Computed values

* tetragonal CaZr(PO4)2 (I-4m2, #119): r2SCAN bulk modulus 160 GPa
* tetragonal KCa2Ni2Ru4Si2P4 (I4/mmm, #139): r2SCAN bulk modulus 83 GPa
* rhombohedral Al4GeSe2 (R-3m, #166): r2SCAN bulk modulus 26 GPa
* cubic FeNiIn (F-43m, #216): r2SCAN bulk modulus 116 GPa
* trigonal ScInS3 (P3m1, #156): r2SCAN+rVV10 bulk modulus 40 GPa
* monoclinic MoTeO6 (Pc, #7): r2SCAN+U bulk modulus 81 GPa
* monoclinic Cs3P7 (Cm, #8): r2SCAN bulk modulus 12 GPa
* rhombohedral PdSb2(PO4)2(P2O7)2 (R-3, #148): r2SCAN+rVV10 bulk modulus 62 GPa